First-principles data

According to HISS, Al₂PtCo (R3) has a DOS near E_F (about ±0.4 eV) of 0.339 states/eV per atom.